gas-phase dissociation CuCp(py) → CuCp + pyridine, py: pyridine; ωB97M-V//ωB97X-D3(BJ) (remark: not checked against measurements); bond strength (BDE, 0 K) 1.52 eV
the gas-phase dissociation AsPhCl2 → AsPhCl + Cl; ωB97M-V//ωB97X-D3(BJ) (remark: not checked against measurements); bond strength (BDE, 0 K) 3.19 eV
gas-phase dissociation AlMe3(AsH3) → AlMe2(AsH3) + CH3; B2GP-PLYP-D3(BJ)//ωB97X-D3(BJ) (remark: not checked against measurements); bond strength (BDE, 0 K) 3.51 eV
gas-phase dissociation SbHMe2 → SbMe2 + H; ωB97M-V//ωB97X-D3(BJ) (remark: not checked against measurements); bond strength (BDE, 0 K) 2.79 eV
the gas-phase dissociation B(O)Me → BO + CH3; CCSD(T)//ωB97X-D3(BJ) (remark: not checked against measurements); bond strength (BDE, 0 K) 4.82 eV
the gas-phase dissociation Si(NH2)(OMe)3 → Si(OMe)3 + NH2; B2GP-PLYP-D3(BJ)//ωB97X-D3(BJ) (remark: not checked against measurements); bond strength (BDE, 0 K) 4.87 eV
loss of OH from AsO(OH)2 to give AsO(OH) in the gas phase; B2GP-PLYP-D3(BJ)//ωB97X-D3(BJ) (remark: not checked against measurements); bond strength (BDE, 0 K) 1.38 eV
gas-phase dissociation MoCp2H2 → MoCpH2 + Cp; r2SCAN-D4//ωB97X-D3(BJ) (remark: not checked against measurements); bond strength (BDE, 0 K) 4.77 eV
the gas-phase dissociation Zr(OEt)3 → Zr(OEt)2 + OEt; ωB97M-V//ωB97X-D3(BJ) (remark: not checked against measurements; a ground state's spin is unsure; spin-contaminated; a structure keeps a stray imaginary mode); bond strength (BDE, 0 K) 5.08 eV
gas-phase dissociation AlH(NEt2) → AlH + NEt2; B2GP-PLYP-D3(BJ)//ωB97X-D3(BJ) (remark: not checked against measurements); bond strength (BDE, 0 K) 2.50 eV
gas-phase dissociation InEtCl → InEt + Cl; B2GP-PLYP-D3(BJ)//ωB97X-D3(BJ) (remark: not checked against measurements); bond strength (BDE, 0 K) 2.84 eV
gas-phase dissociation TiCl3(OMe) → TiCl3 + OCH3; ωB97M-V//ωB97X-D3(BJ) (remark: not checked against measurements; unsure, as CCSD(T) disagrees); bond strength (BDE, 0 K) 3.81 eV
reaction WO2H(g) → WO2(g) + H(g); r2SCAN-D4//ωB97X-D3(BJ) (remark: not checked against measurements); bond strength (BDE, 0 K) 3.34 eV
loss of AsH3 from InH3(AsH3) to give InH3 in the gas phase; CCSD(T)//ωB97X-D3(BJ) (remark: not checked against measurements); bond strength (BDE, 0 K) 0.30 eV
the gas-phase dissociation CF3OCF=CF2 → CF2OCFCF2 + F, parent molecule: perfluoro(methyl vinyl ether); ωB97M-V//ωB97X-D3(BJ) (remark: not checked against measurements); bond strength (BDE, 0 K) 5.50 eV
gas-phase dissociation SiMeEt → SiMe + C2H5; ωB97M-V//ωB97X-D3(BJ) (remark: not checked against measurements); bond strength (BDE, 0 K) 3.04 eV